We ran r2SCAN on ScZnGe (space group P63/mmc) and found that its colour CIELAB (L*) is 78, its colour CIELAB (a*) is 2, its colour CIELAB (b*) is 0.00 and its colour CIELAB (C*) is 2. We ran r2SCAN on tetragonal Sc5IrAg4 (space group P4/mmm) and found that its colour CIELAB (L*) is 67, its colour CIELAB (a*) is 10, its colour CIELAB (b*) is 3 and its colour CIELAB (C*) is 10. When orthorhombic Ca2Pd3Al9 (space group Cmcm) is calculated with r2SCAN, the colour CIELAB (L*) is 81, the colour CIELAB (a*) is 0.00, the colour CIELAB (b*) is 0.00 and the colour CIELAB (C*) is 0.00. When tetragonal La2PdCu4Ge3 (space group P-4m2) is calculated with r2SCAN, the colour CIELAB (L*) is 77, the colour CIELAB (a*) is 0.00, the colour CIELAB (b*) is 5 and the colour CIELAB (C*) is 5. When orthorhombic AuSn2 (space group Pbca) is calculated with r2SCAN, the colour CIELAB (L*) is 87, the colour CIELAB (a*) is 0.00, the colour CIELAB (b*) is -1 and the colour CIELAB (C*) is 1. We ran r2SCAN on tetragonal CaMgAu5 (space group I-4m2) and found that its colour CIELAB (L*) is 87, its colour CIELAB (a*) is -4, its colour CIELAB (b*) is 13 and its colour CIELAB (C*) is 14. When monoclinic Cu5Zn (space group C2/m) is calculated with r2SCAN, the colour CIELAB (L*) is 87, the colour CIELAB (a*) is 4, the colour CIELAB (b*) is 12 and the colour CIELAB (C*) is 12. When SrFe2C2 (space group I4/mmm) is calculated with r2SCAN, the colour CIELAB (L*) is 71, the colour CIELAB (a*) is 4, the colour CIELAB (b*) is 11 and the colour CIELAB (C*) is 11.